Calculated properties

Within LAK on r2SCAN geometries, an H atom (neighbours In at 1.72 Å (which has 4 O); nearest O at 2.46 and 2.97 Å) at interstitial H (charge -1; as H on metal; nearest metals In at 1.7 Å, Zn at 2.7 Å, In at 2.7 Å, Zn at 3.9 Å and Ga at 3.9 Å) in reduced-density amorphous InGaZnO4 (ρ = 5.53 g cm⁻³) (remark: such values missed their lab check, which had only other elements; a learned potential made the glass; usually not the lowest form at this charge; includes a lasting rearrangement of the glass) is found to have a ²H QCC (C_Q) of 0.059 MHz and an EFG tensor asymmetry of 0.07.